Computed values

LAK predicts that γ-CuTi-type TiAg has a near-Fermi-level density of states (DOS, window half-width ≈ 0.4 eV) of 0.467 states/eV per atom.

DFT-PBEsol gives the (001) surface of PtNi2 [Immm] (3.9 Å film) a near-Fermi-level density of states (DOS, window half-width ≈ 0.2 eV) of 1.873 states/eV per atom, a spin polarization around the Fermi energy of -69.04 % and a largest single-site spin moment (m_max) of 0.845 μB.